Calculated properties

tetragonal AgInI4 (I-4)
functional: the RPA on a reaction (on r2SCAN's orbitals)
RPA energy of the decomposition reaction yielding solid I: 0.78 eV per I atom

monoclinic SnI2Cl2 (C2/c)
functional: the RPA on a reaction (on r2SCAN's orbitals)
RPA energy of the decomposition reaction yielding solid I: 0.21 eV per I atom